## tetragonal CuAg$_2$Mo$_2$ (space group #107), at 12 GPa
r²SCAN results
N(E) within ~0.2 eV of E$_F$: 0.606 states/eV per atom

## tetragonal Ga$_2$CuPt$_4$Y (space group #123), on the lattice of YRh4CuGa2
MS0 results
N(E) within ~0.2 eV of E$_F$: 0.534 states/eV per atom

## hexagonal tungsten diarsenide (space group #181), on the lattice of TaAs2
r²SCAN results
remark: doubtful
N(E) within ~0.2 eV of E$_F$: 0.602 states/eV per atom

## hexagonal cobalt monoboride (space group #194)
PBEsol+SOC results
N(E) within ~0.2 eV of E$_F$: 0.202 states/eV per atom

## Cs2ZnF5 (space group No. 123), biaxial ε_∥ = +2%, (001) plane
LDA results
remark: doubtful: the average over energy may be far from the value at the Fermi level itself, and can even change the other way
N(E) within ~0.2 eV of E$_F$: 0.893 states/eV per atom

## monoclinic NiCoIr$_2$ (space group #12), +1.5% uniaxial strain along [100]
r²SCAN results
N(E) within ~0.2 eV of E$_F$: 0.975 states/eV per atom
average electron speed at the Fermi level: 3.972 10⁵ m/s
spin polarization near E$_F$: -22.39 %
largest on-site spin moment: 2.114 μB
strain energy E$_s$: 3.505 meV/atom
uniaxial stress (+ tensile, − compressive): 5.840 GPa

## tetragonal dimagnesium germanide (space group #129)
HSE12s results
N(E) within ~0.2 eV of E$_F$: 0.228 states/eV per atom

## tetragonal Cu$_3$InY$_2$ (space group #99)
HSE06 results
N(E) within ~0.2 eV of E$_F$: 0.504 states/eV per atom

## monoclinic CrTiNa$_2$S$_4$ (space group #10)
r²SCAN results
remark: doubtful: the cells may be in different spin or electronic states, so their differences needn't come from the stated change
N(E) within ~0.2 eV of E$_F$: 0.309 states/eV per atom

## cubic RuNbWTa (space group #216)
GGA-PBEsol results
N(E) within ~0.2 eV of E$_F$: 0.568 states/eV per atom
G$_{Hill}$: 120.6 GPa
isotropic Young's modulus in the Voigt–Reuss–Hill (VRH) scheme: 314.2 GPa
elastic tensor component C$_{11}$: 464.7 GPa
elastic tensor component C$_{12}$: 164.9 GPa
elastic tensor component C$_{44}$: 104.3 GPa

## tetragonal IrPt$_2$Si$_3$ (space group #123)
PBEsol+SOC results
N(E) within ~0.2 eV of E$_F$: 0.429 states/eV per atom

## tetragonal Al$_2$Cu$_2$Ag$_2$ZrHf (space group #115), on the lattice of HfZrPd2Cu2Al2
TM results
N(E) within ~0.2 eV of E$_F$: 0.334 states/eV per atom

## orthorhombic Ir$_5$Ta$_3$ (space group #38), at 3 GPa
OFR2 results
N(E) within ~0.2 eV of E$_F$: 0.550 states/eV per atom

## orthorhombic Au$_2$B (space group #58)
HISS results
N(E) within ~0.2 eV of E$_F$: 0.224 states/eV per atom

## hexagonal Cu$_3$Nb$_4$ (space group #191)
LDA results
N(E) within ~0.2 eV of E$_F$: 0.932 states/eV per atom

## tetragonal InCu$_2$Mg$_3$ (space group #123)
WC results
N(E) within ~0.2 eV of E$_F$: 0.301 states/eV per atom

## HfAuCuIn (space group F-43m), on the lattice of HfPdCuIn
GGA-PBEsol results
N(E) within ~0.2 eV of E$_F$: 0.318 states/eV per atom
average electron speed at the Fermi level: 7.288 10⁵ m/s
direction-averaged ω$_p$: 5.455 eV
(ρλ)_avg over directions: 13.22 10⁻¹⁶ Ω m²

## orthorhombic GaAg$_2$MgBa (space group #44)
HSE06 results
remark: doubtful: it relaxed to a cell whose proportions differ from the given one's by over 8%
N(E) within ~0.2 eV of E$_F$: 0.492 states/eV per atom

## orthorhombic Ga$_2$NSb (space group #26), at 4 GPa
HSEsol+SOC results
N(E) within ~0.2 eV of E$_F$: 0.117 states/eV per atom

## cubic Cu$_2$P (space group #225)
OFR2 results
N(E) within ~0.2 eV of E$_F$: 0.395 states/eV per atom
average electron speed at the Fermi level: 7.690 10⁵ m/s

## hexagonal CuNiMo (space group #187)
LDA (VWN) results
N(E) within ~0.2 eV of E$_F$: 0.383 states/eV per atom
average electron speed at the Fermi level: 4.665 10⁵ m/s

## orthorhombic VW$_2$Si$_6$ (space group #21)
OFR2 results
N(E) within ~0.2 eV of E$_F$: 0.280 states/eV per atom

## Ta3WMo2 (space group P4/mmm)
WC results
N(E) within ~0.2 eV of E$_F$: 0.678 states/eV per atom

## omega-phase titanium
GGA-PBEsol results
N(E) within ~0.2 eV of E$_F$: 0.999 states/eV per atom
average electron speed at the Fermi level: 2.284 10⁵ m/s

## orthorhombic Al$_2$La$_3$ (space group #71), on the lattice of La3In2
GGA-PBEsol results
N(E) within ~0.2 eV of E$_F$: 0.928 states/eV per atom
direction-averaged ω$_p$: 2.832 eV
(ρλ)_avg over directions: 22.29 10⁻¹⁶ Ω m²

## orthorhombic Al$_4$NiTi (space group #38)
r²SCAN+rVV10 results
N(E) within ~0.2 eV of E$_F$: 0.506 states/eV per atom
direction-averaged ω$_p$: 4.058 eV
(ρλ)_avg over directions: 13.88 10⁻¹⁶ Ω m²

## TiFe2Pb (space group Fm-3m)
GGA-PBEsol results
N(E) within ~0.2 eV of E$_F$: 0.402 states/eV per atom
average electron speed at the Fermi level: 1.594 10⁵ m/s
G$_{Hill}$: 91.02 GPa
isotropic Young's modulus in the Voigt–Reuss–Hill (VRH) scheme: 235.6 GPa
elastic tensor component C$_{11}$: 306.2 GPa
elastic tensor component C$_{12}$: 132.9 GPa

## tetragonal Au$_4$V (space group #139)
r²SCAN-L results
N(E) within ~0.2 eV of E$_F$: 0.680 states/eV per atom

## Ti4PtLi (space group P4/mmm), -2.4% biaxial strain in the (110) plane, other dimensions held
SCAN+rVV10 results
N(E) within ~0.2 eV of E$_F$: 0.532 states/eV per atom

## tetragonal AgRu$_2$Mo (space group #123)
MS-B86bl results
N(E) within ~0.2 eV of E$_F$: 1.255 states/eV per atom
average electron speed at the Fermi level: 3.803 10⁵ m/s

## rhombohedral Al$_2$Hf$_3$B$_4$ (space group #155), -1.6% uniaxial strain along [1-100]
LDA results
N(E) within ~0.2 eV of E$_F$: 0.124 states/eV per atom
strain energy E$_s$: 2.927 meV/atom
uniaxial stress (+ tensile, − compressive): -4.921 GPa

## TiAgSn (space group P63/mmc)
BLYP results
N(E) within ~0.2 eV of E$_F$: 0.885 states/eV per atom